Simulation summary

At the HSE06 level, the complex formed by indium-site scandium and an indium-site vacancy in InP (indium monophosphide) (in the energetically most favorable arrangement on its migration route) (remark: a rival form or path lies close; the same calculation in r2SCAN missed its lab check) shows a lowest diagonal component of the elastic dipole tensor in its principal axes, for charge state -3 and a Fermi level at the valence band edge (positive if it swells the crystal) of -8.2 eV, a middle eigenvalue of the elastic dipole tensor, charge state -3, E_F at the valence band maximum (positive for lattice expansion) of -7.0 eV and a largest elastic dipole eigenvalue at charge -3, Fermi energy at the valence-band maximum (positive if the lattice expands) of -6.9 eV. According to HSE06 ΔSCF on r2SCAN geometries, the complex formed by calcium-site lanthanum and calcium-site sodium in CaF2 (calcium difluoride) [Fm-3m] (charge 0, atom: F with 1 La at 2.34 Å, 2 Ca at 2.35 Å and 1 Na at 2.51 Å, 2.3 Å from the defect) (remark: such values missed their lab check, which had only other elements) has a F 1s BE shift vs. pristine crystal of 0.19 eV. According to r2SCAN+rVV10, the etch step (*Ge)3GeBr + HBr(g) → (*Ge)2GeBr2 + *GeH (HBr breaking the Ge-Ge back bond) on Ge(111) with a single hydrogen atom chemisorbed on each first-layer germanium atom (simulation cell of 1.25 nm²) has a newly formed Ge–Br bond distance in the product state of 2.36 angstrom and a newly formed Ge–H bond distance in the product state of 1.55 angstrom. According to ωB97M-V/C-PCM//B3LYP-D4 with no outer waters, the aqueous equilibrium [Hg(H2O)6]²⁺ + C6H5N3 ⇌ [Hg(C6H5N3)(H2O)5]²⁺ + H2O (ligand, in any protonation state: benzotriazole) (remark: the same calculation in ωB97M-V/SMD missed its lab check) has a log10 of the association constant at 25 °C of 3.1. According to r²SCAN, ZnO (zinc monoxide) [P6_3mc] (wurtzite, equibiaxial tensile strain in the (11-20) plane, out-of-plane stress relaxed) has an interatomic distance of the most elongated Zn-O neighbor pair at 10% applied biaxial strain of 2.111 angstrom, an interatomic distance of the most elongated Zn-O neighbor pair at 12% applied biaxial strain of 2.167 angstrom, an interatomic distance of the most elongated Zn-O neighbor pair at 13% applied biaxial strain of 2.212 angstrom, an interatomic distance of the most elongated Zn-O neighbor pair at 13.5% applied biaxial strain of 2.243 angstrom, an interatomic distance of the most elongated Zn-O neighbor pair at 14% applied biaxial strain of 2.313 angstrom and an interatomic distance of the most elongated Zn-O neighbor pair at 14.2% applied biaxial strain of 2.399 angstrom. At the TASK level, nitrogen on the oxygen site with added hydrogen near the interface of a-Al2O3 on a-InGaZnO4 (depth in a-InGaZnO4 = 0.2 Å, relative to interface 1) (remark: one site in one model; a metastable level in HSE06; the glass itself may hold the carrier; the passivant doesn't stay bonded at the defect; includes a wider rearrangement of the stack; the same calculation in HSE06 missed its lab check) shows an ε(+3/+2) − E_VBM, a-InGaZnO4 of 0.84 eV. According to r²SCAN, gold diffusing by the vacancy mechanism in PtAl2 (platinum dialuminide) [Fm-3m] (substituting for Al, as a complex with a vacant Al site) (remark: this method missed its lab check; an upper bound) has an E_a for diffusion at constant c_v of 0.85 eV. At the LAK + Landauer transport level, Mg substituting for Al at the Σ5 (310)[001] symmetric tilt grain boundary in L12 Al3Sc (0.95 solute atoms/nm²) (remark: the same calculation in r2SCAN missed its lab check on pure metals' clean boundaries; may not be converged) shows an excess specific resistance relative to the clean boundary of 0 fΩ m², a RA of 1.81 fΩ m², a R̄ of 51.1 % and a Landauer–Büttiker conductance per unit area of 0.2824 ×10¹⁵ S/m². At the r²SCAN level, an O atom (bonded to 3 In and 1 Zn; 3.55 Å from the defect) at an O vacancy with one H 2.2 Å away (charge -1; as H on metal; the missing O was bonded to 1 Ga and 2 Zn; the metals nearest to the vacant site are In at 1.6 Å, In at 1.8 Å, Ga at 2.5 Å, Zn at 2.6 Å and Zn at 3.2 Å) in non-crystalline In–Ga–Zn oxide with [In]:[Ga]:[Zn] = 2:1:3 (remark: such values missed their lab check; a learned potential made the glass; the structure isn't a minimum in HSE06; metals trap two of the electrons, and in HSE06 such forms are almost never as stable as charge +1; includes a lasting rearrangement of the glass) shows a ¹⁷O QCC (C_Q) of 1.86 MHz and an electric-field-gradient (EFG) asymmetry η of 0.41. According to r2SCAN+rVV10, Zn,W:Hf0.5Zr0.5O2, orthorhombic Pbcn, 6.25% Zn + 6.25% W on cation sites (0 GPa, Hf14Zr14Zn2W2O64 quasirandom supercell, single configuration) (remark: not checked against measurements) has an energy difference from the polar Pca2_1 phase, E − E(Pca2_1) of 58.3 meV per formula unit. According to PBEsol, sphalerite-type GaN with Sr and Ti occupying 4.17% and 4.17% of the cation sublattice, respectively (0 GPa, Ga44Sr2Ti2N48 quasirandom supercell, single configuration) (remark: not checked against measurements) has a ΔE relative to wurtzite of 31.6 meV per formula unit. At the rev-vdW-DF2 with HSE06 band edges level, gallium-site indium in luzonite Ga0.75Al0.25As (ordered compound, μ_i set to the pure elements) (remark: not checked against measurements) shows a formation energy (E_F = E_g/2) of 0.49 eV and a most stable charge state with the Fermi level at midgap of 0.00 e. At the ωB97M-V/SMD//B3LYP-D4 level, the aqueous cleavage of the Si-O bond of Si(OH)3-OPO(OH)2 (a cluster model of phosphosilicate glass) by HF with HCl (3 additional explicit water molecules, 1 M preassociated etchant, associative pathway) (remark: this method missed its lab check; the change with temperature is unreliable) shows an effective activation Gibbs energy at 80 °C (maximum rise above the lowest preceding minimum, reactants included) of 41.1 kJ mol⁻¹ and a log10 of the per-bond transition state theory rate in s⁻¹ at 80 °C with 1 M preformed etchant complex of 6.8. At the rev-vdW-DF2 level, the band of the antisymmetric Al-O stretch of OH bonded to two Al (one mode per cell) at the reacting site after the step O-H* + O-HfCl3* → (O)2HfCl2* + HCl (earlier: HfCl4 binds at O-H and loses Cl as HCl) on hydroxylated α-Al2O3(0001) surface with 15.3 bridging OH groups per nm² (in-plane cell area of 1.4 nm²) (remark: not checked against measurements; the product may have lower forms; less sure, as it couples to atoms that were held) shows an IR intensity per cell with the field normal to the surface of 0.0 km/mol. According to RPBE, the complex formed by a nitrogen antisite on the boron site and nitrogen-site oxygen in h-boron nitride [P6_3/mmc] (expt. lattice, q = +1, sym. Cs) has an interatomic distance d_N–N from the defect N, averaged over 2 adjacent N atoms of 1.332 angstrom and a mean separation of the defect's oxygen atom from 2 neighbouring boron atoms of 1.392 angstrom. At the HSE06 level, substitutional carbon (C_O) near the interface in an amorphous SiO2-on-InGaZnO4 stack, both layers amorphous (depth in a-InGaZnO4 = 4.0 Å, relative to interface 1) (remark: one site in one model; the glass itself may hold the carrier; includes a wider rearrangement of the stack; an unsure charge correction; this method missed its lab check) shows an ε(+6/+4) − E_VBM, a-InGaZnO4 of 2.61 eV. According to RPBE on r2SCAN geometries, beryllium diffusing by the vacancy mechanism in V2AlC (vanadium aluminium carbide) [P6_3/mmc] (substituting for Al, as a complex with a vacant Al site) (remark: the same calculation in r2SCAN missed its lab check) has an E_a for diffusion at constant c_v of 0.85 eV. At the HSE06 level, the complex formed by a zinc-site vacancy and the hydrogen interstitial in ZnTe (zinc telluride) (minimum-energy configuration at every charge state) (remark: not checked against measurements) shows a minimum principal component of the elastic dipole tensor for q = 0 (positive = expansive) of -4.1 eV, a P_2 (q = 0), elastic dipole tensor eigenvalue with P_1 ≤ P_2 ≤ P_3 (positive for expansion) of -0.4 eV and a maximum eigenvalue of the elastic dipole tensor P_ij for q = 0 (positive = expansive) of 0.2 eV. At the RPBE on rescaled rev-vdW-DF2 geometries level, interstitial Cl in the subsurface of Si-terminated IrSi(011) (a, b, c labelled so that b < a < c, 1.3 Cl atoms per square nanometre, most stable site 2.15 to 4.3 Å beneath the surface) (remark: the same calculation in rev-vdW-DF2 missed its lab check on pure metals; a whole plane shifted sideways, so it may depend on the slab's size; metastable, as a structure with a displaced host atom lies lower) shows a formation energy of absorbed chlorine from HCl(g) with ½ H2(g) as byproduct (negative means exothermic) of 5.13 eV and an energy relative to the Cl adatom of 6.21 eV. At the rev-vdW-DF2 level, an ordered monolayer of the phosphonic acid C2H7O3P (R-PO(OH)2 → RPO3H* + ½ H2, R = ethyl) on clean nickel (111) surface (coverage 4.81 molecules nm⁻², 1 per surface cell) (remark: this kind of calculation missed its lab check) shows a molecular layer thickness, taken as the vertical distance from the uncoated surface's top atom to the layer's top atom, H not counted of 5.5 angstrom. At the PBEsol level, Re5/Mo(110) (non-reacted adsorption configuration) (remark: the same calculation in r2SCAN+rVV10 missed its lab check) shows an energy of the heaped or upright form relative to the flat-lying form of 0.81 eV. According to r2SCAN on HSE06 geometries, the complex formed by nitrogen-site carbon and silicon-site phosphorus in sinoite (disilicon dinitride oxide) (charge -1, spin 1/2, about C1 symmetry, nucleus: Si with 1 O at 1.63 Å and 3 N at 1.71 to 1.74 Å, 3.0 Å from the atom with the most spin) (remark: this charge is never the stable one) has a local spin population from Voronoi analysis of 0.012 electrons. At the RPBE on r2SCAN geometries level, hafnium diffusing by the vacancy mechanism in Al1 Ir1 [Pm-3m] (from substitutional Hf on the Ir sublattice plus an Ir vacancy, the most stable pair having Hf on an Al site) (remark: not checked against measurements; an upper bound; activation energies built on it missed their lab check) shows an E_m (3D) of 3.85 eV and a maximum saddle-point energy of the dopant-moving jumps, with the lowest dopant–vacancy pair as zero of 1.83 eV. According to RPBE//r2SCAN+rVV10, the reaction OH(surface) + HF(g) → F(surface) + H2O(g) on hydroxylated MgO(111) (13.1 bridging OH/nm²) after OH → F exchange at 3.3 sites per nm² (surface area of 0.92 nm² per cell) (remark: not checked against measurements) has an average reaction energy from zero to this coverage of -1.01 eV and a mean reaction energy between 1.1 nm⁻² and this coverage of -0.99 eV.